Simulation summary

Formula & Space group & System & Method & Result \\
\hline
GeSbSe3 & R3m & on the lattice of GeSbTe3 & rVV10 & density of electronic states g(E) within roughly 0.2 eV on either side of the Fermi level 0.982 states/eV per atom \\
yttrium gallium fluoride (YGaF6) & Fm-3m & biaxially strained by +1% in the (001) plane & HSE06+BSE & EB of the lowest-lying direct exciton 2.218 eV; lowest optically allowed excitonic transition energy 7.098 eV; refractive index at λ = 589 nm from the Bethe–Salpeter equation 1.486 \\